DFT results

hafnon (HfSiO₄), hafnium vacancy defect, charge -2, atom: O with 1 O at 1.49 Å, 1 Si at 1.71 Å and 1 Hf at 2.35 Å, 2.3 Å from the defect by PBEsol ΔSCF on r²SCAN geometries (remark: such values missed their lab check; less sure, as charge may have moved towards the hole) → O 1s XPS chemical shift relative to the defect-free host 1.63 eV
gaseous InCl3(PMe3), name: trichloro(trimethylphosphine)indium by ωB97M-V without VV10//ωB97X-D3(BJ) → dipole moment 8.55 D
AlIr(100) surface (space group #221), outer planes as cut: Al/Ir/Al/Ir at depths of 0.0/1.5/3.0/4.5 Å by RPBE//rev-vdW-DF2 (remark: not checked against measurements) → surface energy σ (at mid-range chemical potentials) 2.39 J m-2
cyclo[C(CH₂CH₃)(SiCl₂)CHCHCHCH]* ⟶ cyclo[C(CH₂CH₃)(SiCl)CHCHCHCH]* + Cl* on NiSi₂(111) with Si termination by optB88-vdW//rev-vdW-DF2 (remark: the same calculation in rev-vdW-DF2 missed its lab check) → intrinsic activation energy of the surface step, from the adsorbed reactant 0.82 eV
amorphous InGaZnO₄ quenched at 3 K/ps, O atom (bonded to 3 In and 1 Zn; 2.95 Å from the defect) at interstitial H (charge -1; as a hydroxyl; nearest metals Zn at 2.5 Å, Ga at 2.7 Å, Ga at 2.8 Å, Zn at 2.8 Å and In at 2.9 Å) by HSE06 on r²SCAN geometries (remark: such values missed their lab check; a learned potential made the glass; metals trap two of the electrons, and in HSE06 such forms are almost never as stable as charge +1; the sign means little, as η is near 1) → ¹⁷O C_Q -1.53 MHz
single gas-phase pair of neutral Pt and Bi atoms, lowest state identified, atoms colliding head-on, vs. initial relative kinetic energy by scalar-relativistic ωB97M-V (remark: not checked against measurements) → minimum interatomic separation R_min in a collision at 300 eV 1.064 Å, minimum interatomic separation R_min in a collision at 1000 eV 0.807 Å, minimum interatomic separation R_min in a collision at 3000 eV 0.605 Å
argutite (GeO₂), antimony incorporated on the germanium sublattice by DD-RSH-CAM + a hydrogenic model with r²SCAN's band mass (remark: the host's gap may be too wide; this method missed its lab check) → charge-state transition level (0/+1) referenced to the VBM 5.21 eV, charge-state transition level (0/+1) under the CBM 0.02 eV
β-Ga2O3 (space group C2/m), F on O's site next to a vacancy of Ga, charge 0, spin 1, on the Ga site with 4 O at a mean 1.84 Å and the O site with 3 Ga at a mean 1.91 Å, about C1 symmetry, nucleus: F with 2 Ga at 1.95 to 1.97 Å, part of the defect, 6.33 Å from the atom with the most spin by r²SCAN on HSE06 geometries → atomic spin population (Voronoi partitioning) 0.001 electrons
AlN (space group #186), ordered C-for-N substitution (1 per 8 N sites), wurtzite structure, neutral Al8N7C cell of symmetry Cm, in tension along [0001], other stresses relaxed by RPBE (remark: not checked against measurements; the functionals may not fail in the same way; the cell distorts with no load, and only one orientation of that was followed; earlier instabilities weren't tested) → ideal tensile strength (ITS, first local maximum in true stress) 33.7 GPa, critical engineering strain ε_c at peak tensile stress 14.2 %, relative change in ideal tensile strength (ITS) compared with the undoped material -5.0 %
the aqueous cleavage of the Al-O bond of Al(OH)2(H2O)-OAl(OH)2(H2O) (a cluster model of Al2O3) by H3PO4, 3 further explicit waters, etchant at 1 mol/L, a path on which the metal first binds the new group by ωB97M-V/C-PCM//B3LYP-D4 (remark: this method missed its lab check; the metal has fewer neighbors than in many solids, so may react far more easily than its film; the metal may hold too few waters; ωB97M-V's barriers on metals are below measured ones; forms with a further bridge, which can be much lower, were left out) → free energy of activation ΔG_act (25 °C, max. rise from reactants or any prior minimum) 66.5 kJ mol⁻¹, log10 of the Eyring rate constant per bond (s⁻¹) at 25 °C and 1 M etchant 1.1
bare C54-TiSi2(001), aniline adsorbed, 1.57 nm² cell, gas at 10 Pa by transition-state theory on optB88-vdW//r²SCAN+rVV10 (remark: not checked against measurements; includes a rearrangement of the surface; the slab has a lower form) → log10 of the equilibrium fractional coverage of the molecular (non-dissociated) precursor state at 250 °C, ignoring its reactions 0.0
fcc Rh(111) / Rh2Si-terminated MnP-type RhSi(101) junction, layers bottom-up, 12:3 surface cells, max. strain 2.4%, close-packed directions parallel by r2SCAN meta-GGA (remark: an idealized interface) → interlayer spacing between the lower Rh and the upper RhSi 2.43 Å, minimum Rh-Si interatomic distance, lower Rh to upper RhSi 2.27 Å, shortest Rh-Rh distance (between the lower Rh and the upper RhSi) 2.64 Å